According to r2SCAN with HSE06 band edges, Fe on C's site in Si2CN4 (space group Aea2) (remark: such peaks were too low in GaN; this method missed its lab check on levels) has a free-to-bound emission peak (radiative hole capture, initial q = -1) of 2.46 eV.
According to HSE06 ΔSCF on r2SCAN geometries, an O atom (of a hydroxyl; neighbours Ga at 1.85 Å (which has 4 O), Zn at 1.97 Å (4 O); H at 0.984 Å; 0.98 Å from the defect) at interstitial H (charge +1; as a hydroxyl; nearest metals Ga at 2.4 Å, Zn at 2.5 Å, Ga at 2.6 Å, Zn at 3.1 Å and Zn at 3.1 Å) in amorphous Ga-Zn oxide (Ga:Zn = 1:1) (remark: a learned potential made the glass; includes a lasting rearrangement of the glass; without the cell's charged background, about 0.2 eV higher per unit of positive charge) has a core-electron binding energy shift ΔCEBE of O 1s from the O mean in the defect-free film of 1.24 eV.
At the harmonic transition-state theory on r2SCAN+rVV10//rev-vdW-DF2 level, the reaction Rh(C2H4)2(Cp)* → Rh(cyclo[CCHCHCHCH])(C2H4)2* + H* on Rh(100) (remark: the same calculation in rev-vdW-DF2 missed its lab check on barriers; the barrier may be far too high, as the path may not begin at the reactant's lowest pose) shows a log10 of the reaction probability per incident gas molecule at 300 °C of 0.0.
At the DD-PBE0 on HSE06 geometries level, a La–Ta defect pair ($\mathrm{La_{Hf}}$–$\mathrm{Ta_{Hf}}$) in m-hafnium oxide (charge -1, spin 1/2, about C1 symmetry, nucleus: Hf with 7 O at 2.06 to 2.26 Å, 3.41 Å from the atom with the most spin) (remark: hardly checked against measurements for such a metal; the isotropic part lacks core polarization) shows an isotropic hyperfine coupling constant of ¹⁷⁷Hf of 8.33 MHz and a ¹⁷⁷Hf dipolar HFC A$_{dip}$ (A∥ = A$_{iso}$ + 2A_dip) of 0.30 MHz.
According to CCSD(T)//ωB97X-D3(BJ), the homogeneous gas reaction in which In(C$_2$H$_5$)Cl$_2$ and Zn(C$_2$H$_5$)$_2$ swap ligands to yield In(C$_2$H$_5$)$_2$Cl and Zn(C$_2$H$_5$)Cl (remark: not checked against measurements) has a heat of reaction ΔH at 298 K of -35.0 kJ/mol.
According to HSE06-D3(BJ)//r2SCAN+rVV10, the etch step *Zr + *OH + HF(g) + NH3(g) → *Zr-F + H2O(g) + NH3(g) (HF turning OH into H2O, with NH3 as the proton's relay) on hydroxylated ZrO$_2$($\bar{1}$11) (monoclinic) bearing 2.3 terminal OH/nm², 2.3 bridging OH/nm² and 2.3 H$_2$O/nm² (lateral cell size: 1.33 nm²) (remark: the saddle covers only a later part of the step) has a calculated thin-slab energy gap at the reaction saddle point, taking surface states into account of 5.56 eV.
According to r²SCAN, polar orthorhombic (Pca21) Hf$_{0.5}$Zr$_{0.5}$O$_2$ with Y on 6.25% of the cation sites and P on 6.25% of the cation sites (zero stress, single Hf$_{14}$Zr$_{14}$Y$_2$P$_2$O$_{64}$ SQS, single domain, axis 1 ∥ long axis, axis 3 ∥ P (fluorite reference)) (remark: not checked against measurements) has a d31 of -4.6 pm/V, a d32 of -4.4 pm/V, a d15 of -1.5 pm/V and a d24 of 9.2 pm/V.
At the HISS level, Ni on Ti's site in anatase TiO2 (space group I41/amd) (net spin 1 μB at charge +1 and 0 μB at charge 0) (remark: the same atoms are lower as another defect; a lower electronic state was found; such values missed their lab check) shows a luminescence band width at 0 K for capture of an electron by the defect with charge +1 of 0.58 eV.
According to r2SCAN-D4//ωB97X-D3(BJ), the reactant complex of the gas-phase oxidative addition RuCl4 + H2O → RuH(OH)Cl4 (singlet) (remark: not checked against measurements; a ground state's spin is unsure) has a relative enthalpy ΔH at 298 K (isolated reactants taken as zero) of -55.6 kJ/mol.
At the r2SCAN on HSE06 geometries level, Ge on Ga's site next to a vacancy of N in wurtzite GaN (space group P63mc) (charge +1, spin 1/2, about C3v symmetry, nucleus: N with 4 Ga at 1.94 to 1.96 Å, 4.56 Å from the atom with the most spin, mean of 6 alike) (remark: in a test radical the isotropic part was over 25% off the all-electron value) shows an isotropic hyperfine parameter A$_{iso}$ of ¹⁴N of 1.26 MHz and a ¹⁴N anisotropic hyperfine constant b (A∥ = a + 2b) of 0.23 MHz.
At the r²SCAN level, an O atom (bonded to 3 In and 1 Zn; 2.85 Å from the defect) at an O vacancy (charge +2; the missing O was bonded to 1 In and 3 Zn; nearest metals Zn at 2.3 Å, In at 2.3 Å, Zn at 2.6 Å, Zn at 2.7 Å and Zn at 2.7 Å) in amorphous In-Zn oxide (In:Zn = 1:3) (remark: not checked against measurements; a learned potential made the glass; without the cell's charged background, about 0.2 eV higher per unit of positive charge; with the core hole its sign may differ) shows an initial-state ΔBE(O 1s) vs. the O mean in the defect-free film of 0.48 eV and an initial-state O 1s core-level shift (CLS) from the same atom's binding energy in the pristine structure of 0.18 eV.
According to ωB97M-V/SMD//B3LYP-D4, the intermediate in the aqueous cleavage of the Ge-Ge bond of Ge(GeH3)(OH)2-GeH3 (a cluster model of germanium) by water (2 further explicit waters, in pure water, direct path with no adduct; at this point: with the bond broken and a new group on the center) has an intrinsic atomic orbital (IAO) charge on the Ge center of 1.35 e and an intrinsic atomic orbital (IAO) charge of the departing germanium of -0.34 e.
According to HSE06 on r2SCAN geometries, a Ga atom (bonded to 5 O; 3.77 Å from the defect) at interstitial H (charge +1; as a hydroxyl; nearest metals Ga at 2.3 Å, Ga at 2.6 Å, Ga at 2.7 Å, Ga at 2.7 Å and Ga at 2.9 Å) in amorphous Ga2O3 (remark: such values missed their lab check; a learned potential made the glass) has a ⁷¹Ga quadrupolar coupling constant C_Q of -17.2 MHz.
According to HSE06 (partly with r2SCAN force constants) + T-matrix and Boltzmann transport, Mn substituting for In ($\mathrm{Mn_{In}}$) in bixbyite indium oxide (indium site with C2 site symmetry, charge +1, 3 unpaired electrons, no scattering by free carriers, 1e20 defects per cm³) (remark: the same calculation in r2SCAN missed its lab check on dopants that give free carriers; leaves out scattering by the defect's spin or reorientation) has an average mass-only phonon-defect scattering rate at 0.5 THz of 0.0039 ns⁻¹, an average mass-only phonon-defect scattering rate at 1 THz of 0.060 ns⁻¹, an average mass-only phonon-defect scattering rate at 1.5 THz of 0.30 ns⁻¹, an average mass-only phonon-defect scattering rate at 2 THz of 0.94 ns⁻¹, an average mass-only phonon-defect scattering rate at 3 THz of 5.4 ns⁻¹ and an average mass-only phonon-defect scattering rate at 4 THz of 22 ns⁻¹.
According to r2SCAN on HSE06 geometries, a Li–Mg defect pair ($\mathrm{Li_{Al}}$–$\mathrm{Mg_{Al}}$) in w-aluminum nitride (charge -1, spin 1, about Cs symmetry, nucleus: Al with 4 N at 1.85 to 1.91 Å, 1.85 Å from the atom with the most spin, mean of 2 alike) has a ²⁷Al quadrupolar coupling constant of 4.37 MHz and a Voronoi spin population of the atom of -0.003 electrons.
At the transition-state theory on r2SCAN+rVV10 level, a Hf adatom on Nb(110) (remark: this method missed its lab check on barriers) shows a hopping rate per path in the easiest direction at 25 °C of 4.5e+07 s⁻¹, a hopping rate per path in the easiest direction at 100 °C of 3.5e+08 s⁻¹, a hopping rate per path in the easiest direction at 250 °C of 3.6e+09 s⁻¹ and a hopping rate per path in the easiest direction at 400 °C of 1.3e+10 s⁻¹.